Compound	Symmetry	Case	Theory	Result
monoclinic Sr4YSc7O16	No. 6	2 GPa	r²SCAN	maximum first-shell bond length around scandium 2.183 Å; relative volume variation -1.294 %
orthorhombic Sc2InN3	No. 71	+2% [100] uniaxial strain	r²SCAN	maximum first-shell bond length around scandium 2.308 Å; mean ε_trans -0.402 %
monoclinic ordered Sc0.375In0.375Ga0.25N	No. 10	+1.2% biaxial strain parallel to (010)	r²SCAN	maximum first-shell bond length around scandium 2.312 Å; ε_⊥ (normal to the (010) plane) -0.673 %
orthorhombic YSc2InN4	No. 65	+0.5% biaxial strain parallel to (001)	r²SCAN	maximum first-shell bond length around scandium 2.357 Å; ε_⊥ (normal to the (001) plane) -0.260 %
monoclinic ordered Sc0.5In0.25Ga0.25N	No. 10	+0.8% biaxial strain parallel to (001)	r²SCAN	maximum first-shell bond length around scandium 2.284 Å; ε_⊥ (normal to the (001) plane) -0.358 %
monoclinic ScTaO4	No. 15	-3.6% biaxial strain parallel to (001)	HSE06	maximum first-shell bond length around scandium 2.298 Å; ε_⊥ (normal to the (001) plane) 3.638 %
orthorhombic ordered Sc0.25Al0.75N	No. 38	-0.8% [010] uniaxial strain	r²SCAN	maximum first-shell bond length around scandium 2.058 Å; mean ε_trans 0.241 %
monoclinic ScVO4	No. 13	-1.6% [010] uniaxial strain	r²SCAN	maximum first-shell bond length around scandium 2.346 Å; mean ε_trans 0.323 %